{"formula": "yttrium chromium nitride (Y3Cr2N6)", "sg": "C2/m, No. 12", "xc": "DFT-r2SCAN", "ΔEf [eV per atom]": -1.24}
{"formula": "C18H18OSi", "sg": "P21, No. 4", "xc": "r²SCAN+rVV10", "DOS effective mass md* of the conduction band [mₑ]": 13, "effective density of states in the conduction band at 300 K [per cm³]": 1.2e+21, "splitting between the lowest and second-lowest conduction bands [eV]": 0.00, "hole effective mass mh* [mₑ]": 8.2, "effective hole mass for density of states calculations [mₑ]": 6.8, "NV (300 K) [per cm³]": 4.5e+20}
{"formula": "KPtTeO6", "sg": "P312, No. 149", "xc": "DFT-r2SCAN", "degree of spin polarization of the current [%]": -100}
{"formula": "potassium calcium lanthanum hydride (KCaLaH6)", "sg": "P-6, No. 174", "xc": "r²SCAN with spin–orbit coupling", "r²SCAN bandgap including SOC [eV]": 3.48}
{"formula": "strontium platinum germanide (SrPt5Ge3)", "sg": "Cmcm, No. 63", "xc": "DFT-r2SCAN", "ρλ figure of merit along the worst transport axis [×10⁻¹⁶ Ω m²]": 38.8}
{"formula": "YPtGeSi", "sg": "Cmcm", "xc": "DFT-r2SCAN", "electronic density of states at the Fermi level N(EF) [per eV per atom]": 0.26}
{"formula": "La-Ni-Sn compound La2Ni2Sn", "sg": "C2/c, No. 15", "xc": "DFT-r2SCAN", "lightness in the CIE L*a*b* color space": 78, "CIELAB a*": -1, "CIELAB yellow-blue coordinate b*": 1, "chroma in the CIE L*a*b* colour space": 1}
{"formula": "tungsten iron phosphide (WFeP8)", "sg": "P-31c, No. 163", "xc": "DFT-r2SCAN", "ΔEf [eV per atom]": -0.26}
{"formula": "potassium sodium tin sulfide (KNaSnS3)", "sg": "Cmcm, No. 63", "xc": "r²SCAN+rVV10", "principal component of the electric field gradient at the potassium site [×10²¹ V/m²]": -0.35, "electric field gradient asymmetry η at the potassium nucleus": 0.66, "unsigned quadrupole coupling constant (QCC) of K [MHz]": 0.507, "highest K NQR frequency [MHz]": 0.271, "principal component of the electric field gradient at the sodium site [×10²¹ V/m²]": 0.77, "electric field gradient asymmetry η at the sodium nucleus": 0.43}
{"formula": "Sc-Au-Ga compound Sc2AuGa3", "sg": "Pmm2, No. 25", "xc": "DFT-r2SCAN", "cell volume per atom [A^3/atom]": 17.9}
{"formula": "Pu2Br3F2", "sg": "C2/m, No. 12", "xc": "r²SCAN+rVV10", "formation energy relative to the convex hull [meV/atom]": 32, "energy of cohesion [eV per atom]": 4.70, "mass per unit volume [g/cc]": 7.15, "E_form (SOC) [eV per atom]": -2.687}
{"formula": "Dy-Au-In compound DyAuIn", "sg": "P-62m, No. 189", "xc": "DFT-r2SCAN", "principal component of the electric field gradient at the indium site [×10²¹ V/m²]": -6.58, "electric field gradient asymmetry η at the indium nucleus": 0.47, "unsigned quadrupole coupling constant (QCC) of In [MHz]": 123, "highest In NQR frequency [MHz]": 20.1}
{"formula": "Cs2SnPo3", "sg": "C2/m, No. 12", "xc": "r²SCAN+rVV10", "mean Bader basin volume V_Bader of Cs [Å³]": 42.5, "mean Bader basin volume V_Bader of Sn [Å³]": 29.2, "mean Bader basin volume V_Bader of Po [Å³]": 57.9}
{"formula": "KSO3Cl", "sg": "Pnma", "xc": "r²SCAN shifted to the HSE06 gap", "threshold energy for direct absorption of 1 per micrometer [eV]": 6.41, "computed absorption onset relative to the band gap [eV]": 0.33, "threshold energy for direct absorption of 10 per micrometer [eV]": 6.86, "direct-transition absorption coefficient α(589 nm) [per μm]": 0.00, "maximum theoretical PV efficiency for a 0.5-micrometer-thick absorber (direct absorption only) [%]": 0.0}
{"formula": "Na3AsF6", "sg": "P21/c, No. 14", "xc": "DFT-r2SCAN", "VB1–VB2 splitting [eV]": 0.00}
{"formula": "Sr-Y-Ni compound SrYNi10", "sg": "Pmmm, No. 47", "xc": "DFT-r2SCAN", "bare plasma frequency ωpl [eV]": 3.89, "√⟨v_F²⟩ [×10⁵ m/s]": 3.22, "λ × ρ0 [×10⁻¹⁶ Ω m²]": 12.6, "minimum plasma energy ħω_p [eV]": 3.61, "ωp,max [eV]": 4.25, "ρλ product along the best axis [×10⁻¹⁶ Ω m²]": 10.1}
{"formula": "europium zinc phosphide (Eu2ZnP2)", "sg": "Cmc21, No. 36", "xc": "DFT-r2SCAN", "position of the reflectivity dip [nm]": 720, "reflectance at the dip minimum [%]": 25}
{"formula": "C10H5ClO3", "sg": "P-1, No. 2", "xc": "r²SCAN+rVV10", "mean Bader basin volume V_Bader of C [Å³]": 9.0, "mean Bader basin volume V_Bader of H [Å³]": 5.9, "mean Bader basin volume V_Bader of O [Å³]": 16.9, "mean Bader basin volume V_Bader of Cl [Å³]": 28.9}
{"formula": "Ni2IrSe4", "sg": "Imma", "xc": "DFT-HSE06", "computed energy band gap [eV]": 0.00}
{"formula": "C15H18ClNO2", "sg": "P21", "xc": "r²SCAN+rVV10", "ΔEf [eV per atom]": -0.20}
{"formula": "titanium tin selenide (TiSnSe4)", "sg": "P2/m, No. 10", "xc": "r²SCAN+rVV10", "shear modulus μ [GPa]": 15.2, "modulus of elasticity in tension [GPa]": 39.8, "Poisson ratio (ν)": 0.30, "mass per unit volume [g/cc]": 5.41, "bulk modulus (K) [GPa]": 27.6, "universal anisotropy index A^U": 4.0}
{"formula": "Sr5B4TeO14", "sg": "P4/mnc", "xc": "DFT-r2SCAN", "formation energy relative to the convex hull [meV/atom]": 0.0, "energy of cohesion [eV per atom]": 5.93, "mass per unit volume [g/cc]": 4.57, "E_form (SOC) [eV per atom]": -2.771}
{"formula": "strontium rhodium germanide (SrRh3Ge2)", "sg": "Imma, No. 74", "xc": "DFT-r2SCAN", "mean Bader basin volume V_Bader of Sr [Å³]": 17.7, "mean Bader basin volume V_Bader of Rh [Å³]": 19.4, "mean Bader basin volume V_Bader of Ge [Å³]": 14.6}
{"formula": "K4(H3PO4)(HSO4)2(SO4)", "sg": "P1, No. 1", "xc": "DFT-r2SCAN", "K/G": 1.93, "P-wave velocity VP [km/s]": 4.38, "speed of sound (transverse waves) [km/s]": 2.43, "average sound speed v_avg [km/s]": 2.70, "θD [K]": 339, "theoretical minimum κL [W/m-K]": 0.91}